DFT results

We ran DD-PBE0 on O-vacancy defect in an a-In-Zn-O film composition of In:Zn = 1:2 (atomic) (156-atom sample no. 5, Fermi level at the conduction band minimum, against ½O2) (remark: a learned potential made the glass; not checked against measurements) and found that its formation energy E^f[X^q] of the lowest-energy site, q = +2 is 2.13 eV.
When H at an interstitial site in amorphous In-Ga-Zn oxide (In:Ga:Zn = 1:3:6 at. ratio) (154-atom sample no. 3, Fermi level at the conduction band minimum, against ½H2) is calculated with DFT-r2SCAN (remark: a learned potential made the glass; not checked against measurements; the trap may ionise in a larger cell; includes a lasting rearrangement of the glass), the most-stable-site formation energy (charge -1, OH plus two adjacent trapped electrons) is 0.68 eV.
We ran DFT-r2SCAN on H at an interstitial site in amorphous In-W-Zn oxide (In:W:Zn = 3:1:2 at. ratio) (mean over samples, Fermi level at the conduction band minimum, against ½H2) (remark: a learned potential made the glass; not checked against measurements; single trapped electrons weren't searched, and may be lower in hybrids) and found that its formation energy E^f[X^q] of the lowest-energy site, q = +1 is -0.85 eV and its minimum E$_{form}$ over sites (q = -1, non-hydride structures omitted at q = -1) is 0.17 eV.
When an O vacancy in amorphous In-Ga-Zn oxide (In:Ga:Zn = 1:4:1) (174-atom sample no. 2, Fermi level at the conduction band minimum, against ½O2) is calculated with HISS (remark: a learned potential made the glass; not checked against measurements), the formation energy E^f[X^q] of the lowest-energy site, q = +2 is 3.70 eV.
When interstitial H in amorphous In-Mg oxide (In:Mg = 5:1) (145-atom sample no. 2, Fermi level at the conduction band minimum, against ½H2) is calculated with HSE06 (relaxed in HSE06) (remark: a learned potential made the glass; not checked against measurements; includes a lasting rearrangement of the glass), the most-stable-site formation energy (charge -1, OH plus two adjacent trapped electrons) is 0.01 eV.
We ran HISS on H at an interstitial site in amorphous In-W oxide (In:W = 14:1 at. ratio) (156-atom sample no. 4, Fermi level at the conduction band minimum, against ½H2) (remark: a learned potential made the glass; not checked against measurements) and found that its formation energy E^f[X^q] of the lowest-energy site, q = +1 is -1.19 eV.
When V_O in a-In-Ga-Zn-O (In:Ga:Zn = 10:1:1) (177-atom sample no. 1, Fermi level at the conduction band minimum, against ½O2) is calculated with HISS (remark: a learned potential made the glass; not checked against measurements), the formation energy E^f[X^q] of the lowest-energy site, q = +2 is 2.27 eV.